Simulation summary

AgI3 (P-6m2)
functional: r²SCAN
density: 4.18 g/cm³
energy above competing phases: 107 meV/atom
cohesive energy: 1.71 eV/atom